Computed values

A neutral Bi antisite on the S site (BiS) in a sheet of Bi2S2Se (35-atom cell) was studied in LDA (remark: doubtful), where its total spin moment ms of the cell equals 0.290 μ_B and its maximum local spin moment equals 0.037 μ_B.

Cd substituting for Ni in L12 Ni3Fe (Pm-3m) (1 in 24) was studied in r2SCAN (remark: doubtful), where its total spin moment ms of the cell equals 40.33 μ_B.

Within r²SCAN+rVV10, a neutral vacancy on the N sublattice (VN) (5-fold site) in MnMg3N3 (Cmcm) (28-atom cell) is found to have a total spin moment ms of the cell of 1 μ_B and a maximum local spin moment of 2.890 μ_B.

Within r2SCAN, neutral interstitial As (As(i)) in AlGa3P2As2 (Amm2) (32-atom cell) is found to have a total spin moment ms of the cell of 1 μ_B and a maximum local spin moment of 0.184 μ_B.

Within r²SCAN+D3(BJ)-ATM, Re on the Ta site (ReTa) in Ta2SrO6 (Pnma) (1 in 8) is found to have a total spin moment ms of the cell of 2 μ_B.

Within HSE06, neutral interstitial Rb (Rb(i)) in PdRb2H6 (Fm-3m) (36-atom cell) (remark: doubtful) is found to have a total spin moment ms of the cell of 0.250 μ_B and a maximum local spin moment of 0.021 μ_B.

Neutral interstitial In (In(i)) in Ga2In5P3Sb4 (Cm) (42-atom cell) was studied in mBEEF (remark: doubtful), where its total spin moment ms of the cell equals 0.051 μ_B and its maximum local spin moment equals 0.009 μ_B.

Within r²SCAN+D4, a neutral P vacancy (site 1 of 2) in InGaPAs (P2) (24-atom cell) (remark: doubtful: the moment doesn't fit the electron count, so bands are partly filled on this k-mesh) is found to have a total spin moment ms of the cell of 0.667 μ_B and a maximum local spin moment of 0.111 μ_B.

Within HSE06, Cr on the Sn site (CrSn) in kesterite SnZnCu2Se4 (I-4) (12.5% Cr) is found to have a total spin moment ms of the cell of 2.002 μ_B and a maximum local spin moment of 3.211 μ_B.

Within PBEsol+D3, a neutral vacancy on the Cd sublattice (VCd) in ZnCd2Mg3Te6 (P-4m2) (48-atom cell) (remark: doubtful) is found to have a total spin moment ms of the cell of 0.079 μ_B and a maximum local spin moment of 0.036 μ_B.

A neutral Ga vacancy in TiGaF5 (C2/c) (28-atom cell) was studied in r2SCAN, where its total spin moment ms of the cell equals 1 μ_B and its maximum local spin moment equals 0.389 μ_B.

Er substituting for Zr (4-fold site) in Zr3GeO8 (I-42m) (1 in 12) was studied in PBEsol, where its total spin moment ms of the cell equals 4 μ_B and its maximum local spin moment equals 3.069 μ_B.

Ti substituting for In (next to 4 P) in In4AlP3Sb2 (I-4m2) (1 in 12) was studied in PBEsol (remark: doubtful: it relaxed to a cell whose proportions differ from the given one's by over 8%), where its total spin moment ms of the cell equals 0.972 μ_B and its maximum local spin moment equals 0.652 μ_B.

Bi on the Se site (BiSe) (site 3 of 4) in Ga8Te3Se4S (P1) (1 in 8) was studied in HSE06+D3(BJ) (remark: doubtful), where its total spin moment ms of the cell equals 0.500 μ_B and its maximum local spin moment equals 0.074 μ_B.

Cl on the O site (ClO) in RuLaBa2O6 (R-3) (1 in 18) was studied in r2SCAN (remark: not the ground state), where its total spin moment ms of the cell equals 8 μ_B and its maximum local spin moment equals 1.748 μ_B.

Within r2SCAN, a neutral vacancy on the Na sublattice (VNa) in RuLuNaH6 (F-43m) (36-atom cell) is found to have a total spin moment ms of the cell of 1 μ_B and a maximum local spin moment of 0.222 μ_B.

Within r2SCAN, As on the O site (As(O)) (2-fold site) in wolframite-type VInO4 (1 in 16) is found to have a total spin moment ms of the cell of 1 μ_B and a maximum local spin moment of 0.799 μ_B.

Within r²SCAN+D3(BJ), Al on the Sn site (AlSn) in Sn2CdMg3O8 (C2/m) (1 in 4) is found to have a total spin moment ms of the cell of 1 μ_B and a maximum local spin moment of 0.201 μ_B.

Within r2SCAN, a neutral vacancy on the Li sublattice (VLi) (site 1 of 2) in ULi3O4 (I4/mmm) (40-atom cell) is found to have a total spin moment ms of the cell of 4 μ_B and a maximum local spin moment of 0.995 μ_B.

Within r²SCAN+rVV10, a neutral Pb antisite on the S site (PbS) (next to 6 Pb) in SnPbS2 (R-3m) (32-atom cell) (remark: doubtful: the moment doesn't fit the electron count, so bands are partly filled on this k-mesh) is found to have a total spin moment ms of the cell of 0.516 μ_B and a maximum local spin moment of 0.059 μ_B.

Rb substituting for Sr in Ba2SrTeO6 (R-3) (1 in 4) was studied in PBEsol, where its total spin moment ms of the cell equals 0.997 μ_B and its maximum local spin moment equals 0.075 μ_B.

Within PBEsol, Cd on the Tl site (CdTl) in TlLa2NaTe4 (P2/m) (1 in 4) (remark: doubtful) is found to have a total spin moment ms of the cell of 0.307 μ_B and a maximum local spin moment of 0.090 μ_B.

Within r²SCAN+rVV10, Mo on the Mg site (MoMg) in calcium titanate-type Al2MgO4 (1 in 6) is found to have a total spin moment ms of the cell of 4 μ_B and a maximum local spin moment of 2.433 μ_B.

Ba on the La site (BaLa) in low-temperature orthorhombic NiLa2O4 (12.5% Ba) was studied in r2SCAN, where its total spin moment ms of the cell equals 7 μ_B and its maximum local spin moment equals 1.503 μ_B.

Mg substituting for Al (next to 4 P) in InAl3P3Sb (R3m) (1 in 12) was studied in rVV10 (remark: doubtful: the moment doesn't fit the electron count, so bands are partly filled on this k-mesh), where its total spin moment ms of the cell equals 0.555 μ_B and its maximum local spin moment equals 0.060 μ_B.

Within PBEsol, Bi on the Se site (BiSe) (site 1 of 3) in Ag3PSe4 (Pmn21) (1 in 16) (remark: doubtful: the moment doesn't fit the electron count, so bands are partly filled on this k-mesh) is found to have a total spin moment ms of the cell of 0.851 μ_B and a maximum local spin moment of 0.169 μ_B.

Within r²SCAN+rVV10, Pb substituting for Bi in SrBi2O4 (R-3m) (1 in 8) is found to have a total spin moment ms of the cell of 1 μ_B and a maximum local spin moment of 0.145 μ_B.

Bi on the S site (BiS) (site 2 of 3) in SnGeS3 (P21/c) (1 in 24) was studied in r²SCAN+rVV10, where its total spin moment ms of the cell equals 1 μ_B and its maximum local spin moment equals 0.222 μ_B.

Fe substituting for Ge in GeS2 (I-42d) (1 in 16) was studied in PBE0-1/3, where its total spin moment ms of the cell equals 4 μ_B and its maximum local spin moment equals 3.661 μ_B.

Within LDA, Re on the Ta site (ReTa) in Co2Ta (Fd-3m) (1 in 8) (remark: doubtful) is found to have a total spin moment ms of the cell of 0.014 μ_B.

A neutral vacancy on the Ni sublattice (VNi) (next to 10 Ni and 2 Sn) in SnNi5 (R32) (24-atom cell) was studied in PBEsol (remark: doubtful), where its total spin moment ms of the cell equals 1.833 μ_B.

Hg on the Cu site (HgCu) in Cu2AgCl4 (P-42m) (1 in 8) was studied in HSE06 (remark: doubtful), where its total spin moment ms of the cell equals 3 μ_B.